[r²SCAN molecular dynamics] (-111) surface of monoclinic HfO2, originally clean, then Br-substituted (O replaced by 2 Br, 0.8 per nm²), recoil ejection of HfBr2 from the surface, one trajectory at a recoil energy of 18.18 eV, collective outward-normal kick to HfBr2 including bridging ligands, 5 Hf-O and 3 Br-Hf surface bonds, Hf 1.98 Å below the highest atom, 1.31 nm² cell, 0 K, departing species defined as the kicked atoms and any ligands hanging on them, excluding any that split off: kinetic energy of the departing fragment along the normal (at 16.56 fs) = 16.11 eV, kinetic energy of the departing fragment along the normal (at 34.43 fs) = 12.70 eV, kinetic energy of the departing fragment along the normal (at 55.43 fs) = 9.72 eV, kinetic energy of the departing fragment along the normal (at 76.43 fs) = 7.69 eV, kinetic energy of the departing fragment along the normal (at 103.42 fs) = 5.61 eV, kinetic energy of the departing fragment along the normal (at 133.42 fs) = 3.46 eV
[r²SCAN molecular dynamics] fluorinated m-ZrO2(-111) (18.0 F/nm²), recoil ejection of ZrF from the surface, Zr at z_top − 2.30 Å (z_top = highest atom), ZrF kicked as one unit along the outward normal with its shared ligands, bonded to the surface via 3 Zr-O, 3 Zr-F and 1 F-Zr, A = 1.33 nm², T = 0 K, 17.5 eV recoil, single trajectory, fragment = kicked atoms + ligands that went with them − any that came off (remark: may be off, as the trajectory didn't conserve energy well): kinetic energy of the departing fragment along the normal (at 94.34 fs) = 2.26 eV, kinetic energy of the departing fragment along the normal (at 121.93 fs) = 1.77 eV, kinetic energy of the departing fragment along the normal (at 156.41 fs) = 0.68 eV, kinetic energy of the departing fragment along the normal (at 216.1 fs) = 0.22 eV, kinetic energy of the departing fragment along the normal (at 278.72 fs) = 0.44 eV, kinetic energy of the departing fragment along the normal (at 326.72 fs) = 0.83 eV